DFT results

Compound & Symmetry & System & Method & Result \\
\hline
Zr3Ni20B6 & Fm-3m & - & r2SCAN & shear modulus 90.7 GPa; E-modulus 241 GPa; Poisson ratio 0.33; theoretical density 8.44 g cm⁻³; bulk modulus (K) 237 GPa; universal elastic anisotropy index 0.01 \\
VCoB2 & Pnma & - & r2SCAN & real dielectric function ε_1(633 nm) -0.74; absorptive part ε_2 of the complex permittivity for 633 nm light 22 \\
Ag2Ga2Bi & I4/mmm & - & r2SCAN & Ag 4d orbital occupancy per atom 9.7; Ag 4d-band center vs. E_F (occupied states) -5.31 eV; Ga 4s orbital occupancy per atom 1.3; Ga 4s-band center vs. E_F (occupied states) -6.07 eV; Ga 4p orbital occupancy per atom 2.1; Ga 4p-band center vs. E_F (occupied states) -3.83 eV \\
SrCaGaSn & Amm2 & 119Sn Mössbauer spectroscopy & r2SCAN & isomeric shift of Sn referred to CaSnO3 or SnO2 1.88 mm/s; Sn quadrupole splitting -0.64 mm/s; electric field gradient (EFG) V_zz at tin nuclei 7.35 ×10²¹ V/m²; Sn-site field-gradient asymmetry parameter 0.59 \\